tetragonal HfGeSi4N8 [I-4, no. 82]; PBE (remark: doubtful); hole effective mass (harmonic mean over directions) 2.286 mₑ
monoclinic Bi4Sb4S6Te3Se3 [Pm, no. 6]; GLLB-SC; hole effective mass (harmonic mean over directions) 0.617 mₑ
orthorhombic Ti2SiGeO8 [Immm, no. 71]; r²SCAN; hole effective mass (harmonic mean over directions) 1.681 mₑ; maximum zone-centre vibrational frequency of the computational cell 850.8 cm⁻¹; alloy formation enthalpy from the Cmmm parent compounds TiGeO4 and TiSiO4 2.673 meV atom⁻¹
tetragonal Cd4S2TeSe [I-42m, no. 121]; PW91; hole effective mass (harmonic mean over directions) 0.197 mₑ
HfSSe [P2/m], sheet, 1 layer; LDA; hole effective mass (harmonic mean over directions) 0.173 mₑ
Cd2HgS2Se [Cm]; r²SCAN; hole effective mass (harmonic mean over directions) 0.211 mₑ
tetragonal Ba2SrCaZr4O12 [I4/mmm, no. 139]; LDA (remark: doubtful); hole effective mass (harmonic mean over directions) 1.234 mₑ
trigonal Sn4Se7S [P3m1, no. 156]; r2SCAN+rVV10; hole effective mass (harmonic mean over directions) 0.569 mₑ; alloy formation enthalpy from the P-3m1 parent compounds SnS2 and SnSe2 3.307 meV atom⁻¹
hexagonal sodium antimonide [P63/mmc, no. 194]; PBEsol; hole effective mass (harmonic mean over directions) 0.191 mₑ
triclinic PbBiSbO3S3 [P1, no. 1]; LAK; hole effective mass (harmonic mean over directions) 1.528 mₑ
orthorhombic Mg2CdSe2S [Cmc21, no. 36]; GLLB-SC; hole effective mass (harmonic mean over directions) 0.650 mₑ
monoclinic MgZnGe2O6 [C2/c, no. 15]; PBE+D3(BJ) (remark: doubtful); hole effective mass (harmonic mean over directions) 2.611 mₑ
In3Ga2AlN6 [Cm]; r²SCAN; hole effective mass (harmonic mean over directions) 0.396 mₑ; alloy formation enthalpy from the P31m parent compounds Ga5AlN6 and In5AlN6 6.302 meV atom⁻¹
monoclinic In3GaTe4 [Pm, no. 6], 2D slab, 3 layers; r2SCAN+rVV10; hole effective mass (harmonic mean over directions) 1.244 mₑ
K3NaSe2 [P-4m2]; LDA; hole effective mass (harmonic mean over directions) 2.598 mₑ; VRH shear modulus G 8.15 GPa; Young's modulus E in the Hill approximation 21.82 GPa; maximum zone-centre vibrational frequency of the computational cell 177.6 cm⁻¹; alloy formation enthalpy from the Fm-3m parent compounds K2Se and Na2Se 29.14 meV atom⁻¹
orthorhombic TaV2NbO10 [Amm2, no. 38]; WC (remark: doubtful); hole effective mass (harmonic mean over directions) 1.628 mₑ
trigonal Cs2CdHgBr6 [P-3m1, no. 164]; PBEsol (remark: doubtful); hole effective mass (harmonic mean over directions) 0.918 mₑ
ilmenite cadmium metastannate; r²SCAN (remark: doubtful); hole effective mass (harmonic mean over directions) 2.680 mₑ
3R-gallium selenide, 2D slab, 2 layers; GLLB-SC; hole effective mass (harmonic mean over directions) 2.935 mₑ
orthorhombic MgZnSiS4 [Imma, no. 74]; PBEsol; hole effective mass (harmonic mean over directions) 1.038 mₑ; VRH shear modulus G 27.15 GPa; Young's modulus E in the Hill approximation 73.18 GPa; maximum zone-centre vibrational frequency of the computational cell 436.8 cm⁻¹; ν_H 0.347; polycrystalline P-wave velocity 6.074 km s⁻¹
orthorhombic Cs2PbGeI6 [Pmc21, no. 26]; PBE; hole effective mass (harmonic mean over directions) 1.241 mₑ
Sn2SiGeO8 [Immm]; revPBE; hole effective mass (harmonic mean over directions) 1.411 mₑ
Na8SeS3 [Pm-3m]; r²SCAN (remark: doubtful); hole effective mass (harmonic mean over directions) 1.027 mₑ
monoclinic Mo2S3Se [Pm, no. 6]; LDA; hole effective mass (harmonic mean over directions) 0.700 mₑ